GGA-PBEsol run on LuPt2Si2 (I4/mmm, #139) (remark: not checked against measurements; the lattice has imaginary phonons at 295 K in one or more functionals) finished: Fermi surface area summed over both spins = 27.5 Å⁻², mean Fermi velocity = 5.76 ×10⁵ m/s, density of states at the Fermi level = 0.539 states/(eV atom)
PBE0-D3(BJ)//ωB97X-D3(BJ) run on gas-phase Re(OH)2 fragmentation yielding Re(OH) and OH (remark: not checked against measurements; a ground state's spin is unsure) finished: bond dissociation energy at 0 K = 4.53 eV
r2SCAN+rVV10 run on a-SiO2 (4.1 OH/nm²), reaction O-H* + CoCp2 → O-Co(C5H5)* + CpH (CoCp2 = bis(cyclopentadienyl)cobalt) at a full inhibitor layer of bis(dimethylamino)dimethylsilane (bound by SiMe2(NMe2)2 + H* → SiC4H12N* + C2H7N; 2.1 per nm²), less one molecule per cell,, 1.45 nm² cell (remark: not checked against measurements; one patch of a glass that a learned potential made; the reference layer relaxed to a lower form; the slab has a lower form) finished: reaction energy (from the separated reactants to the adsorbed products) = -0.34 eV, reaction energy (from the separated reactants to the separated products) = 0.60 eV
r2SCAN+rVV10 run on silicon-rich a-SiN:H ([H] = 13 at.%, cell composition Si52N56H16), reaction Si-N + NH3 → Si-NH2 + H-N of one molecule with one Si-N bond, at one 1.75 Å bond picked for a low transition state, with the attacked Si bonded to 3 N and 1 Si, and the leaving N to 1 H and 2 Si at angles of 109° and 123° to the bond, with the molecule beside it, before it reacts (remark: the glass is a bond-switching model) finished: distance from the attacked Si to the leaving N = 1.78 Å, distance from the attacked Si to the molecule's N = 2.00 Å, distance from the molecule's N to the transferred H = 1.02 Å, distance from the leaving N to the transferred H = 2.74 Å
PBEsol on r2SCAN geometries run on an extra Sc atom in hydrogenated amorphous silicon carbonitride (SiCN:H) with 39% H, Fermi level at mid-gap (remark: not checked against measurements; the glass is a bond-switching model) finished: most stable charge state = 1 e
optB88-vdW//rev-vdW-DF2 run on reaction TiCpCl3* + Al* → TiCpCl2* + AlCl* on Al-terminated γ-TiAl(110) (remark: the same calculation in rev-vdW-DF2 missed its lab check) finished: activation barrier from the separately adsorbed reactants = 0.23 eV
r2SCAN+rVV10 run on Ru(0001) with adsorbed H2Se and no other surface species or termination layer, coverage 0.99 per nm², intact (remark: at best metastable, as a reacted form is lower in r2SCAN+rVV10) finished: deformation energy of the surface = 0.05 eV, deformation energy of the adsorbate = 0.01 eV, interaction energy of the deformed adsorbate and surface = -1.27 eV, nonlocal dispersion term of the adsorption energy = -0.27 eV, zero-point energy change on adsorption = 0.05 eV, highest harmonic wavenumber of the adsorbate = 2251 cm-1
r²SCAN run on Cu4InMg (F-43m, #216) (remark: not checked against measurements) finished: electron-phonon coupling constant λ = 0.370, transport electron-phonon coupling constant λ_tr = 0.368, logarithmic average phonon energy ω_log = 13.6 meV